At the r2SCAN ΔSCF level, a complex of a vacant Ga site and an As-on-Ga antisite (Va_Ga–As_Ga) in cubic GaAs (charge -1, atom: As with 3 Ga at 2.40 to 2.42 Å, 2.2 Å from the defect) (remark: such values missed their lab check; one k-point can split like atoms by about 0.3 eV) shows an As 3d core-level shift (CLS) referenced to the ideal bulk crystal of -0.93 eV, an As 3d initial-state CLS vs. defect-free bulk of -0.92 eV and a final-state term of the As 3d CLS (referenced to the defect-free bulk) of -0.01 eV.
According to transition-state theory on rev-vdW-DF2//r2SCAN+rVV10, the reaction [C2F3O2]* + Ru(EtCp)2 → EtCp* + [C2F3O2]Ru(EtCp) (Ru(EtCp)2 = bis(ethylcyclopentadienyl)ruthenium) at a full inhibitor layer of CF3COOH (bound by CF3COOH + OH* → C2O2F3* + H2O; 3.4 per nm²) on amorphous SiO2 with 4.1 OH per nm² (1.45 nm² cell, gas at 10 Pa) (remark: not checked against measurements; from a constrained structure, not a true saddle; one patch of a glass that a learned potential made; the slab has a lower form; with estimated vibrations) has a log10 of the backward rate constant (s⁻¹) at 250 °C of 6.2 and a log10 of the fraction of impinging molecules that react at 250 °C of -34.4.
According to ωB97X-D3(BJ), gaseous Ru(allyl)I⁺ (doublet, cation of: (allyl)iodoruthenium) (remark: a ground state's spin is unsure) has a Hirshfeld charge on Ru of 0.61 e, a total Hirshfeld charge of the allyl fragment of 0.28 e, a Hirshfeld charge on I of 0.11 e, a Hirshfeld spin population on the Ru atom of 0.92, a Hirshfeld spin population on the allyl ligand of -0.02 and a Hirshfeld spin population on the I atom of 0.11.
According to DD-r2SCAN, a N-on-Al antisite (N_Al) in wurtzite AlN (net spin moment: 2 μB for charge -2, 1 μB for charge -3, metastable defect configuration for charge -3) (remark: such values missed their lab check) has a relaxation energy in charge state -2, from the equilibrium geometry of charge state -3 of 1.37 eV, a HR factor, q = -2, starting at the q = -3 geometry of 36, an effective harmonic phonon energy of the q = -2 potential energy curve in the -2/-3 configuration coordinate diagram of 34 meV, a relaxation energy in charge state -3, from the equilibrium geometry of charge state -2 of 1.69 eV, a HR factor, q = -3, starting at the q = -2 geometry of 23 and an effective harmonic phonon energy of the q = -3 potential energy curve in the -2/-3 configuration coordinate diagram of 70 meV.
According to HSE06 on r2SCAN geometries, an O atom (bonded to 1 In and 3 Zn at 1.89 to 2.11 Å) in a-InGaZnO₄ obtained at a quenching rate of 270 K ps⁻¹ (defect-free, melt-quenched sample 7) (remark: such values missed their lab check; a learned potential made the glass) has a nuclear quadrupole coupling constant C_Q of ¹⁷O of -2.24 MHz.
At the RPBE//rev-vdW-DF2 level, the reaction CH2N* → CH2* + N* on Si-terminated NiSi2(111) shows an activation energy from the adsorbed reactant of 1.85 eV.
According to ωB97M-V//ωB97X-D3(BJ), gaseous GaCl3(py) (name: trichloro(pyridine)gallium) (remark: not checked against measurements) has an IE_v of 10.66 eV, an IP_ad of 9.73 eV, a vertical first electron affinity of 0.83 eV, an adiabatic electron affinity of 1.36 eV and a vertical photodetachment energy of the anion of 1.68 eV.
At the HSE06//r2SCAN+rVV10 level, the reaction HCl(g) → Cl(surface) + 1/2 H2(g) on β-Si₃N₄(101̄0) (clean starting surface, Cl(ads) surface density 1.5 nm⁻²) (1.32 nm² supercell) (remark: not checked against measurements; a rebuilt layer, which a real surface needn't reach) shows a ΔEr averaged over coverage from 0 to this value of -2.04 eV.
According to optB88-vdW on rev-vdW-DF2 geometries, an ordered monolayer of the phosphonic acid C8H19O3P (R-PO(OH)2 → RPO3H* + H*, R = octyl, H* on a surface anion) on α-Al₂O₃ (surface orientation (0001), no adsorbates) (remark: this kind of calculation missed its lab check; at one density or more, protons moved, so the layer isn't quite the equation's product; at one density or more, includes a rearrangement of the surface) has a packing density with the lowest energy per molecule among 2.56, 3.41 and 5.11 of 2.56 molecules/nm².
According to DFT-r2SCAN, polar Pca2₁ HfO₂ containing Y on 12.5% of cation sites together with compensating O-site vacancies on 3.12% of O sites (film orientation (001), biaxial strain 0%, alloy model: one Hf₂₈Y₄O₆₂ SQS, domain state: single, tensor axes: 1 = long axis, 3 = P direction from the fluorite reference) (remark: not checked against measurements) has a piezoelectric modulus d33,f of a laterally clamped film along the surface normal of -1.89 pm/V.
According to DFT (LDA), (Ca, Ge)-codoped GaN in the rocksalt structure (8.33% and 8.33% of cation sites, respectively) (0 GPa, Ga₄₀Ca₄Ge₄N₄₈ quasirandom supercell, single configuration) (remark: the same calculation in r2SCAN+rVV10 missed its lab check) has a total energy difference with respect to the wurtzite phase of 670.9 meV per formula unit.
At the DFT-r2SCAN level, Hf₀.₅Zr₀.₅O₂, tetragonal, S.G. P42/nmc, 3.12% of cation sites occupied by Ce (0 GPa, Zr₁₆Hf₁₅CeO₆₄ quasirandom supercell, single configuration) (remark: not checked against measurements) shows a theoretical VBM–CBM gap (counting any defect levels) of 2.74 eV.